Within HSE06 hybrid DFT, orthorhombic Sc5TiZn6 (space group Immm, No. 71) is found to have a N(E) within ~0.4 eV of EF of 0.495 states/eV per atom, a spin polarization near EF of -4.16 % and a largest single-site spin moment (m_max) of 1.460 Bohr magnetons.

MnPdTe (space group R3m) was studied in OFR2, where its magnetic moment equals 0.00 Bohr magnetons per atom.

tetragonal LuTi2Ir2 (space group I4/mmm, No. 139) was studied in PET-OMat-S (machine-learned potential) (remark: without LO-TO splitting), where its highest optical phonon frequency at Γ equals 306 1/cm.

rhombohedral Cd3Zn2Se3Te2 (space group R3m, No. 160) (at 4 GPa) was studied in DFT (PBEsol), where its N(E) within ~0.2 eV of EF equals 0.274 states/eV per atom.